1. rhombohedral LaAlO3 (space group R-3c), N on O's site next to interstitial H, in its lowest form at each charge: r2SCAN (remark: rough, as the host's stress is far from linear; not checked against measurements) lowest eigenvalue of the elastic dipole tensor in charge state 0 (positive for lattice expansion) 2.9 eV, intermediate eigenvalue of the elastic dipole tensor in charge state 0 (positive for lattice expansion) 5.9 eV, largest principal value of the elastic dipole tensor in charge state 0 (positive for lattice expansion) 10.9 eV
2. H-transfer step from adsorbed CHCF to the Ir(100) surface, CHCF* → CCF* + H*: r2SCAN+rVV10//rev-vdW-DF2 (remark: not checked against measurements) surface reaction energy ΔE, each adsorbate in its own cell 0.39 eV
3. Hf on Si's site near the interface of SiO2 on Si0.75Ge0.25(001) strained to Si, 1.4 Å into the amorphous SiO2 from interface 1, at a site bonded to 4 O, Fermi level at the VBM of Si0.75Ge0.25, against hcp Hf and Si: r2SCAN (remark: one site in one model; not checked against measurements) defect formation energy in charge state 0 -1.23 eV
4. free-standing HfO<sub>2</sub> slab (parent phase: monoclinic P21/c, orientation: (-111), cation layers: 6), with 2 H2O taken up on each face, doped with 1 Si for Hf per 44 Å² cell, dopants in the second cation layer: LDA on r2SCAN+rVV10 geometries (remark: not checked against measurements) silicon doping energy ΔE for film + SiO2 (α-cristobalite) → doped film + HfO<sub>2</sub> (monoclinic) 1.617 eV per Si
5. a-InGaZnO (In:Ga:Zn = 3:1:2), O atom (bonded to 3 In and 1 Ga; 3.21 Å from the defect) at an O vacancy holding one H (charge -1; as H on metal; the missing O was bonded to 1 In and 2 Zn; nearest metals Zn at 1.8 Å, In at 1.9 Å, Zn at 1.9 Å, In at 3.1 Å and Ga at 3.5 Å): r2SCAN (remark: not checked against measurements; a learned potential made the glass; it may ionize in a larger cell; metals trap two of the electrons, and in HSE06 such forms are almost never as stable as charge +1; without the cell's charged background, about 0.2 eV higher per unit of positive charge; with the core hole its sign may differ) O 1s BE shift (initial state only) vs. mean O BE of the defect-free film 0.03 eV, ΔE<sub>B</sub>(O 1s, initial state) with respect to the same site in the defect-free cell -0.37 eV
6. the aqueous cleavage of the Si-N bond of Si(NH2)(OH)2-NH2 (a cluster model of silicon nitride) by F⁻ with NH4⁺, 3 further explicit waters, etchant at 1 mol/L, its parts already together, an alternative to the lowest path found, associative path: r2SCAN-D4/SMD//B3LYP-D4 (remark: this method missed its lab check; ωB97M-V's Si-N barriers are far below those from measured etch rates) Gibbs free energy barrier at 25 °C (largest rise from the reactants or any preceding minimum) 38.2 kJ/mol
7. aqueous cleavage of the Si-H bond of SiH-H on an edge of a ten-atom cage cut from silicon and capped with H, as on a (100) face (a cluster model of silicon) by HF with H3O⁺, direct mechanism with no adduct intermediate, 3 additional explicit waters, preformed etchant complex at 1 mol/L: LC-ωPBE-D3(BJ)/SMD//B3LYP-D4 (remark: this method missed its lab check) ΔG<sub>RC</sub> relative to isolated reactants (T = 25 °C) 29.9 kJ/mol, ΔG<sub>TS</sub> relative to the free reactants at 25 °C (Si–F formed, Si–H broken, 3 H transferred) 100.4 kJ/mol, Gibbs energy ΔG of the post-reactive complex relative to the reactants at infinite separation (25 °C) -34.6 kJ/mol
8. the transition state for diffusion of F into the Al-terminated Al3Ti(110) surface, the most weakly bound atom of an adsorbed layer of 5.7 F atoms/nm² (4 per cell), with the others left on the surface, between its most stable site up to 2.15 Å deep and that 2.15 to 5 Å deep: rev-vdW-DF2 largest F-induced displacement of a host atom (all F atoms in the cell combined) 0.45 Å, total host strain energy E<sub>strain</sub> from all F atoms in the cell 1.53 eV
9. single W adatom on 1 ML pseudomorphic Pd/Cu(100): PBEsol (remark: not checked against measurements; the adatom is metastable, as it's lower once it enters or rearranges the surface; the adatom is partly embedded, or the surface buckles under it; probably depends on the cell's size; the added element's arrangement is assumed) ΔE<sub>hop</sub>, easy direction 0.465 eV, E<sub>a</sub> for exchange with a surface atom 0.611 eV
10. In-Zn-O in the amorphous phase (In:Zn at. ratio 1:5), Zn atom (bonded to 4 O at 1.91 to 2.01 Å) (the higher in coupling of 2 such), no defects, quench #3: LAK on r2SCAN geometries (remark: such values missed their lab check; a learned potential made the glass) ⁶⁷Zn quadrupole coupling constant (C_Q) 19.2 MHz
11. In-Zn-O in the amorphous phase (In:Zn at. ratio 1:1), O atom (bonded to 3 In and 1 Zn; 2.88 Å from the defect) at interstitial H (charge +1; as a hydroxyl; nearest metals In at 2.6 Å, Zn at 2.6 Å, In at 2.6 Å, In at 2.7 Å and In at 3.2 Å): r2SCAN (remark: such values missed their lab check; a learned potential made the glass) nuclear quadrupole coupling constant C_Q of ¹⁷O -2.75 MHz, EFG asymmetry parameter η 0.11
12. gas-phase oxygen transfer Rh(hfac)(CO)2 + N2O → RhO(hfac)(CO)2 + N2, hfac: hexafluoroacetylacetonate: ωB97X-D3(BJ) q(Rh) (Hirshfeld, reactant 1) 0.25 e, reacting N-O bond distance in reactant 2 1.18 Å, BO_Mayer(N–O) of the reacting bond in reactant 2 1.74, Hirshfeld atomic charge of N at the reaction center in reactant 2 0.22 e
13. Al (space group Fm-3m), interstitial Al at the 1/2⟨110⟩ edge dislocation, Burgers vector 1/2⟨110⟩, line along ⟨112⟩, glide plane (111), one defect per 9.8 Å of line: PBEsol (remark: the same calculation in r2SCAN missed its lab check; may not be converged with the cell's size) defect–dislocation interaction energy, with attraction counted as positive 2.17 eV
14. a-InGaZnO (In:Ga:Zn = 4:1:1), In atom (bonded to 6 O at 2.06 to 2.44 Å), no defects, quench #7: r2SCAN with semicore states (remark: such values missed their lab check, which had only other elements; a learned potential made the glass; the sign means little, as η is near 1) ¹¹⁵In NMR quadrupolar coupling parameter C_Q 175 MHz
15. alpha-quartz SiO<sub>2</sub>, (Cu<sub>i</sub>–Ge<sub>Si</sub>) defect complex, charge +2, spin 1/2, about C1 symmetry, nucleus: Cu with 4 O at 1.88 to 2.24 Å, part of the defect and with the most spin: DD-PBE0 on HSE06 geometries (remark: transition-metal guests' couplings missed their lab check; much of the isotropic part may be the PAW potential's error; the orbital term is left out, and may be large) isotropic hyperfine coupling constant a<sub>iso</sub> for ⁶³Cu 42.4 MHz
16. β-Si3N4 (space group P63/m), interstitial B: HSE06 (remark: a lower state may be missing; the guest may have taken a host atom's site; this method missed its lab check on levels) zero-phonon energy for hole capture at a centre of charge 0 3.48 eV
17. perovskite (BaTiO<sub>3</sub>)_8 containing 2 Ba-site Sr and 2 Ti-site Hf, SG Cm, 1 SQS, stress = 0, pseudocubic a ≤ b ≤ c: LDA (remark: the same calculation in PBEsol on the r2SCAN+rVV10 structure missed its lab check) optical dielectric constant along the a axis 5.68, ion-clamped dielectric constant along b 5.68, high-frequency relative permittivity parallel to the c axis 5.39
18. Si–N bond cleavage by aqueous H<sub>2</sub>PO<sub>4</sub>⁻ in the silicon nitride cluster model Si(OH)<sub>2</sub>F-NHSiH<sub>3</sub>, microsolvated by 3 extra waters, 1 mol/L etchant, associative route: ωB97M-V/C-PCM//B3LYP-D4 (remark: this method missed its lab check) ΔG<sub>RC</sub> relative to isolated reactants (T = 25 °C) -6.5 kJ/mol, first transition-state free energy referenced to the reactants at infinite separation (silicon–oxygen bond formation, 25 °C) 10.2 kJ/mol, free energy of intermediate 1 (adduct) at 25 °C with respect to the separated reactants -2.8 kJ/mol, ΔG of TS2 vs. separated reactants (H transfer, 25 °C) 41.6 kJ/mol, second-intermediate free energy referenced to the free reactants (adduct, 25 °C) -1.0 kJ/mol, Gibbs energy ΔG of the Si–N bond-breaking transition state TS3 at 25 °C referenced to infinitely separated reactants 4.6 kJ/mol
19. In-Zn-O in the amorphous phase (In:Zn at. ratio 5:1), O atom (bonded to 3 In; 2.98 Å from the defect) at an O vacancy holding one H (charge +1; as H on metal; the missing O was bonded to 2 In and 2 Zn; nearest metals Zn at 1.9 Å, In at 2.2 Å, In at 2.3 Å, Zn at 2.7 Å and In at 3.8 Å): LAK on r2SCAN geometries (remark: such values missed their lab check; a learned potential made the glass) nuclear quadrupole coupling constant C_Q of ¹⁷O 4.74 MHz
20. ScAl (space group Pm-3m), interstitial S diffusion, exposed to H<sub>2</sub>S and H<sub>2</sub> at 1 bar each, extrapolated from infinite dilution, ignoring compound formation: PBEsol + harmonic transition-state theory on rescaled r2SCAN geometries and vibrations (remark: not checked against measurements; the whole cell distorts at a saddle, so it may depend much on the cell's size; beyond the dilute limit, so only a formal value) common logarithm of the permeability coefficient in atoms per metre per second at 100 °C 10.5, common logarithm of the permeability coefficient in atoms per metre per second at 400 °C 14.7, common logarithm of the permeability coefficient in atoms per metre per second at 800 °C 16.8
21. reactant complex of the gas-phase ligand exchange Cu(dmap)2 + AlCl3 → Cu(dmap)Cl + Al(dmap)Cl2, doublet; dmap: 1-dimethylamino-2-propoxide: ωB97X-D3(BJ) Cu-O internuclear distance for the bond broken in going from reactants to products 2.02 Å, Mayer bond order for the copper–oxygen bond that undergoes cleavage in the reaction 0.83, Al-Cl internuclear distance for the bond broken in going from reactants to products 2.17 Å, Mayer bond order for the aluminum–chlorine bond that undergoes cleavage in the reaction 0.93, distance between the Cu and Cl atoms that become bonded in the reaction 2.71 Å, Mayer bond order of the Cu–Cl bond formed in the reaction 0.23
22. 4H-SiC (space group P63mc), Sc on Si's site next to a vacancy of C, 4H polytype, charge -2, spin 1/2, on the hexagonal site of C and the quasi-cubic site of Si, about Cs symmetry, nucleus: Si with 3 C at 1.90 to 1.95 Å, 2.73 Å from the atom with the most spin, mean of 2 alike: DD-PBE0 on HSE06 geometries spin density integrated over the atom's Voronoi cell 0.203 electrons
23. amorphous In-Ga-Zn oxide (In:Ga:Zn = 1:1:4), O atom (neighbours Zn at 1.97 Å (which has 4 O), Zn at 2.00 Å (4 O), Zn at 2.05 Å (4 O), Zn at 2.16 Å (3 O); 2.59 Å from the defect) at an O vacancy with one H 2.1 Å away (charge -1; as H on metal; the missing O was bonded to 1 Ga and 2 Zn; the metals nearest to the vacant site are Ga at 1.5 Å, Zn at 1.6 Å, Zn at 1.9 Å, Ga at 3.3 Å and Zn at 3.4 Å): HSE06 on r2SCAN geometries (remark: such values missed their lab check; a learned potential made the glass; it may ionize in a larger cell; metals trap two of the electrons, and in HSE06 such forms are almost never as stable as charge +1) nuclear quadrupole coupling constant C_Q of ¹⁷O 3.38 MHz, EFG asymmetry parameter η 0.80
24. Mn_6/NiAl(110) (clean surface), unreacted adsorbed state: RPBE (remark: the same calculation in r2SCAN+rVV10 missed its lab check; the program warned about an electronic state; its magnetic state differs between methods) energy difference between heaped or upright and flat-lying structures (former minus latter) 0.10 eV